Calculated properties

Compound & Symmetry & Case & Functional & Remark & Result \\
\hline
CH3CH2OH adsorbed on Rh(111) precovered with 1.9 (MeCp) per nm² & - & 1.57 nm² cell & rev-vdW-DF2 & - & net Bader charge of the adsorbate -0.03 e; work-function difference between the surface with and without the adsorbate -0.14 eV; harmonic ν$_{max}$ of the adsorbate 3331 1/cm \\
Mo$_{2}$C & Pbcn, No. 60 & Cd$_{\mathrm{Mo}}$ center & r2SCAN & - & Cd Bader charge 0.44 e; local magnetic moment on Cd 0 μB; defect relaxation volume 4.4 Å^3; shortest cadmium-carbon distance 2.26 angstrom; shortest cadmium-molybdenum distance 2.83 angstrom \\
F-terminated monoclinic HfO$_{2}$(001) (7.6 bridging F/nm²) & - & C atom (bonded to 2 H and C, and to Hf of the surface) of intact adsorbed C2H4, 0.95 nm⁻² coverage & PBEsol ΔSCF on r2SCAN+rVV10 geometries & not checked against measurements; one of several forms of this termination; the surface is metastable, as it has a lower form & chemical shift ΔE$_{b}$ of the carbon 1s binding energy relative to carbon bonded to 2 hydrogen atoms and to carbon in C$_{2}$H$_{4}$ vapour -0.37 eV \\
gaseous phosphorus trichloride (PCl3) & - & Cl atom (bonded to P; one of 3 alike), isolated molecule & CCSD(T) with a fixed core hole on r2SCAN+rVV10 geometries & - & chemical shift ΔE$_{b}$ of the chlorine 2p3/2 binding energy relative to chlorine bonded to hydrogen in HCl vapour -0.92 eV \\